DFT results

formula, space group, case, theory, remark, result
Ca₃MgTa₂N₆, "C2/m, #12", -, HSEsol, -, heat of formation -1.37 eV atom⁻¹
layered perovskite Sr₂MoO₄, "I4/mmm, #139", -, DFT-r2SCAN, -, shear modulus of elasticity 76 GPa; E 193 GPa
Li₂Ni₉Si₃O₁₆, "Cm, #8", -, "derived from harmonic phonons (r²SCAN, with PBEsol+U's Born charges)", -, r2SCAN harmonic volumetric specific heat at 298 K 3.34 MJ/(m³·K)
Ag₂ZnIn₇, "I4/mmm, #139", -, DFT-r2SCAN, -, bulk modulus 51 GPa
CaSnTe₂, "C2/c, #15", (221) slab, r²SCAN+rVV10, -, surface energy σ 0.36 J m⁻²
Re₈CuAl₅, "P4/mmm, #123", -, "r²SCAN, with independent particles", -, imaginary part of the film's refractive index at 365 nm 3.49; film refractive index at 365 nm 4.21
SmPN₂, "Pmmn, #59", -, GW (G₀W₀@r²SCAN), 4f levels left out, calculated energy band gap 2.24 eV
Na₃Au₅S₄, "Ccce, #68", (001) slab, DFT-r2SCAN, -, surface energy σ 0.38 J m⁻²
TbThSe2, R-3m, -, DFT-PBEsol, -, heat of formation -1.72 eV atom⁻¹
NbVAl2, P4/mmm, -, DFT-r2SCAN, -, volume 15.6 Å³/atom
BaLaMgAuO₆, "R3, #146", -, DFT-r2SCAN, -, calculated density 7.59 g/cc; energy above the convex hull of competing phases 72 meV per atom; cohesive energy 5.02 eV atom⁻¹
KLi4Mg2Bi2Sb, R3m, "temperature: 600, bands: hse06, carriers: electrons, doping: 19", perturbation theory (r²SCAN), -, ε∞ used in AMSET 9.2